{"compound": "CdSnS2 (cadmium tin sulfide)", "space_group": "P4/mmm", "system": "neutral vacancy on the Sn sublattice (V_{Sn}), supercell size: 32 atoms", "method": "BEEF-vdW", "density of states within about 0.4 eV of the Fermi level [states/eV per atom]": 0.211}
{"compound": "Zr2Ti2CrN5 (zirconium titanium chromium nitride)", "space_group": "I4mm", "method": "r2SCAN+rVV10", "remark": "not the ground state", "density of states within about 0.4 eV of the Fermi level [states/eV per atom]": 0.361, "spin polarisation near the Fermi level [%]": 0.21, "largest spin moment on one atom [μB]": 2.587}
{"compound": "Y5Ru2Au", "space_group": "Fmmm", "system": "neutral Ar interstitial, 32-atom cell", "method": "r2SCAN+SOC", "density of states within about 0.4 eV of the Fermi level [states/eV per atom]": 0.703}
{"compound": "RuCo3CuAl3 intermetallic", "space_group": "P4mm", "system": "neutral vacancy on the Al sublattice (V_{Al}) (next to 9 Al, 1 Co and 4 Ru), supercell size: 32 atoms", "method": "DFT (PBEsol)", "density of states within about 0.4 eV of the Fermi level [states/eV per atom]": 0.857, "spin polarisation near the Fermi level [%]": -37.80, "net spin moment of the cell [μB]": 12.3, "largest spin moment on one atom [μB]": 1.677}
{"compound": "HfZrIr6Ge8 (hafnium zirconium iridium germanide)", "space_group": "Cm", "method": "DFT (LDA)", "density of states within about 0.4 eV of the Fermi level [states/eV per atom]": 0.474}
{"compound": "TbNi4Au intermetallic", "space_group": "F-43m", "system": "neutral vacancy on the Tb sublattice (V_{Tb}), supercell size: 24 atoms", "method": "hybrid DFT (HSE06)", "density of states within about 0.4 eV of the Fermi level [states/eV per atom]": 0.461, "spin polarisation near the Fermi level [%]": -65.46, "net spin moment of the cell [μB]": 26.88, "largest spin moment on one atom [μB]": 5.920}
{"compound": "Fe3CoSi4 (iron cobalt silicide)", "space_group": "R3", "system": "Cu on the Fe site (Cu_{Fe}), substituted fraction x = 1/12", "method": "hybrid DFT (HSE06)", "density of states within about 0.4 eV of the Fermi level [states/eV per atom]": 0.175, "spin polarisation near the Fermi level [%]": 34.73, "net spin moment of the cell [μB]": 14.67, "largest spin moment on one atom [μB]": 1.848}
{"compound": "Ba4RhO (barium rhodium oxide)", "space_group": "P2/m", "system": "neutral vacancy on the Rh sublattice (V_{Rh}), supercell size: 24 atoms", "method": "DFT (r2SCAN)", "density of states within about 0.4 eV of the Fermi level [states/eV per atom]": 0.722}
{"compound": "ZrSnS3Se", "space_group": "Cm", "system": "Br on the S site (Br_{S}) (site 4 of 6), 16.7% Br doping", "method": "HSE12s", "density of states within about 0.4 eV of the Fermi level [states/eV per atom]": 0.148}
{"compound": "Sc3Se (scandium selenide)", "space_group": "I-4", "method": "hybrid DFT (HSE06)", "density of states within about 0.4 eV of the Fermi level [states/eV per atom]": 0.820}
{"compound": "Mg5AgZn2 intermetallic", "space_group": "Fmmm", "method": "DFT (PBEsol)", "density of states within about 0.4 eV of the Fermi level [states/eV per atom]": 0.325}
{"compound": "Cs2TaClBr5", "space_group": "I4mm", "system": "vanadium on the Ta site, substituted fraction x = 1/4", "method": "HLE17", "density of states within about 0.4 eV of the Fermi level [states/eV per atom]": 0.257, "spin polarisation near the Fermi level [%]": 95.84, "net spin moment of the cell [μB]": 4, "largest spin moment on one atom [μB]": 2.338}
{"compound": "NbVN2 (niobium vanadium nitride)", "space_group": "P-6m2", "method": "rVV10", "density of states within about 0.4 eV of the Fermi level [states/eV per atom]": 0.357}
{"compound": "Sn3Ge4 (tin germanide)", "space_group": "P-1", "system": "neutral interstitial Sn (Sn_{i}), supercell size: 28 atoms", "method": "hybrid DFT (HSE06)", "density of states within about 0.4 eV of the Fermi level [states/eV per atom]": 0.073}
{"compound": "Ni4AgPdSn8", "space_group": "C2/m", "method": "DFT (r2SCAN)", "density of states within about 0.4 eV of the Fermi level [states/eV per atom]": 0.337, "energy of mixing from Ni2AgSn4 and Ni2PdSn4 in the R-3m structure [meV/atom]": -0.063}
{"compound": "SrPuO4 (strontium plutonium oxide)", "space_group": "R-3m", "system": "N on the O site (N_{O}) (4-fold site), substituted fraction x = 1/16", "method": "PBEsol+U", "remark": "doubtful", "density of states within about 0.4 eV of the Fermi level [states/eV per atom]": 0.401, "spin polarisation near the Fermi level [%]": 69.20}